Calculated properties

## product complex of the gas-phase ligand exchange Ti(N(CH3)2)2Cl2 + Si2H6 → TiH(N(CH3)2)Cl2 + CH3N(CH3)SiH2SiH3, total electron spin 0
ωB97M-V//ωB97X-D3(BJ) results
remark: not checked against measurements
relative enthalpy ΔH at 298 K (isolated reactants taken as zero): 15.3 kJ/mol

## ligand-exchange intermediate for Ti(CH3)Cl3(g) + Al(C2H5)3(g) → Ti(C2H5)(CH3)Cl2(g) + Al(C2H5)2Cl(g), singlet state, old and new bonds both present
PW6B95-D3(BJ)//ωB97X-D3(BJ) results
remark: not checked against measurements
relative enthalpy ΔH at 298 K (isolated reactants taken as zero): -58.4 kJ/mol

## product complex (PC) for the ligand exchange HfH2F2(g) + SiH4(g) → HfH3F(g) + SiH3F(g), total electron spin 0
ωB97M-V//ωB97X-D3(BJ) results
remark: not checked against measurements
relative enthalpy ΔH at 298 K (isolated reactants taken as zero): 72.5 kJ/mol

## the product complex of the gas-phase protolysis NiCp(NO) + CH3OH → Ni(CH3O)(NO) + CpH, singlet
ωB97M-V//ωB97X-D3(BJ) results
remark: not checked against measurements; spin-contaminated
relative enthalpy ΔH at 298 K (isolated reactants taken as zero): 81.0 kJ/mol

## reactant complex of the gas-phase protolysis Sc(N(CH3)2)3 + CH3OH → Sc(N(CH3)2)2(CH3O) + HN(CH3)2, total electron spin 0
PW6B95-D3(BJ)//ωB97X-D3(BJ) results
remark: not checked against measurements
relative enthalpy ΔH at 298 K (isolated reactants taken as zero): -88.7 kJ/mol

## pre-reactive complex for gas-phase ligand exchange between Al(CH3)2Cl and SiH2I2 to form Al(CH3)ClI and SiH2ICH3, total electron spin 0
PBE0-D3(BJ)//ωB97X-D3(BJ) results
remark: not checked against measurements
relative enthalpy ΔH at 298 K (isolated reactants taken as zero): -35.6 kJ/mol

## reactant complex for gas-phase abstraction from Zn(C2H5)2 by NH2 to give Zn(C2H4)(C2H5) and NH3, 2S+1 = 2
PW6B95-D3(BJ)//ωB97X-D3(BJ) results
remark: not checked against measurements
relative enthalpy ΔH at 298 K (isolated reactants taken as zero): -96.0 kJ/mol

## product complex of the gas-phase ligand exchange Mo(N(CH3)2)4 + Al(CH3)3 → Mo(N(CH3)2)3(CH3) + Al(N(CH3)2)(CH3)2, total electron spin 0
PBE0-D3(BJ)//ωB97X-D3(BJ) (ωB97X-V for some structures) results
remark: not checked against measurements; spin-contaminated
relative enthalpy ΔH at 298 K (isolated reactants taken as zero): -95.0 kJ/mol

## reactant complex of the gas-phase ligand exchange AlH(CH3)2 + Si(CH3)3(N(CH3)2) → AlH(N(CH3)2)(CH3) + Si(CH3)4, total electron spin 0
PW6B95-D3(BJ)//ωB97X-D3(BJ) results
remark: not checked against measurements
relative enthalpy ΔH at 298 K (isolated reactants taken as zero): -109.7 kJ/mol

## reactant complex of the gas-phase protolysis WH2Cp2 + H2O2 → WH(OOH)Cp2 + H2, total electron spin 0
PW6B95-D3(BJ)//ωB97X-D3(BJ) results
remark: not checked against measurements
relative enthalpy ΔH at 298 K (isolated reactants taken as zero): -32.9 kJ/mol

## product complex (PC) for the ligand exchange GaF3(g) + SiH(CH3)3(g) → GaHF2(g) + SiF(CH3)3(g), total electron spin 0
PW6B95-D3(BJ)//ωB97X-D3(BJ) results
remark: not checked against measurements
relative enthalpy ΔH at 298 K (isolated reactants taken as zero): -168.7 kJ/mol

## pre-reactive complex for the protonolysis reaction Mo(CH3O)Cl4 + CH3OH → Mo(CH3O)2Cl3 + HCl in the gas phase, 2S+1 = 2
PW6B95-D3(BJ)//ωB97X-D3(BJ) results
remark: not checked against measurements
relative enthalpy ΔH at 298 K (isolated reactants taken as zero): -77.3 kJ/mol